Rb2CuF5 [P4/mmm, No. 123], neutral V_Rb, 32-atom cell, μi = μi(pure element)
functional: SevenNet-l3i5 (machine-learned potential)
formation enthalpy: 5.51 eV

Nb2CN [P3m1, No. 156], neutral H_i, 32-atom cell, μi = μi(pure element)
functional: HSE06
remark: doubtful: it includes the strain energy of another functional's geometry
formation enthalpy: 1.48 eV

Hf2Ni3CuAl2 [P3m1, No. 156], neutral Ni_i, 32-atom cell, μi = μi(pure element)
functional: LDA
remark: doubtful: it includes the strain energy of another functional's geometry
formation enthalpy: -0.21 eV

BeAcGeH [P3m1, No. 156], neutral V_Ge, 36-atom cell, μi = μi(pure element)
functional: r2SCAN
formation enthalpy: 3.70 eV

Fe3Ga [Pm-3n], neutral Ga vacancy, 32-atom cell, Ga-rich
functional: vdW-DF2
remark: doubtful: it includes the strain energy of another functional's geometry
formation enthalpy: 1.72 eV

Sc3InGa2N6 [Amm2], neutral In-on-Sc antisite (site 3 of 3), 24-atom cell, from the pure elements
functional: LDA
remark: doubtful: it includes the strain energy of another functional's geometry
formation enthalpy: 4.37 eV

BeHg6Te7 [R3], neutral Te vacancy (site 3 of 3), 28-atom cell, from the pure elements
functional: HSE06
remark: doubtful: it includes the strain energy of another functional's geometry
formation enthalpy: 1.63 eV

LiTl2GaF6 [P-3m1, No. 164], neutral V_F, 30-atom cell, μi = μi(pure element)
functional: SevenNet-0 (machine-learned potential)
formation enthalpy: 4.14 eV

Sr2Pt3AuGe4 [P-4m2, No. 115], neutral V_Ge (site 2 of 3), 30-atom cell, μi = μi(pure element)
functional: r2SCAN
formation enthalpy: 1.20 eV

Hf4NO [P-1], neutral B interstitial, 36-atom cell, from the pure elements
functional: HSE06
remark: doubtful: it includes the strain energy of another functional's geometry
formation enthalpy: -0.30 eV

In2AlP3 [C2221, No. 20], neutral In_Al, 24-atom cell, μi = μi(pure element)
functional: r2SCAN+D3(BJ)
remark: doubtful: it includes the strain energy of another functional's geometry
formation enthalpy: 0.76 eV

InGa2PAs2 [Cm, No. 8], neutral V_P, 36-atom cell, μi = μi(pure element)
functional: vdW-DF2
remark: doubtful: it includes the strain energy of another functional's geometry
formation enthalpy: 1.66 eV

Bi2S3 [P-1, No. 2], neutral V_Bi (site 3 of 3), S-rich limit, 30-atom supercell
functional: HSE06
remark: doubtful: it includes the strain energy of another functional's geometry
formation enthalpy: 2.05 eV

VNi2Zn [P4/mmm, No. 123], neutral O_i, 32-atom cell, μi = μi(pure element)
functional: r2SCAN
formation enthalpy: -0.18 eV

Hf3ZrSb2As2 [P3m1, No. 156], neutral V_Hf (site 3 of 3), 32-atom cell, μi = μi(pure element)
functional: r2SCAN
formation enthalpy: 2.13 eV

HfPTe [C2/m, No. 12], neutral P_i, 30-atom cell, μi = μi(pure element)
functional: r2SCAN
formation enthalpy: 3.09 eV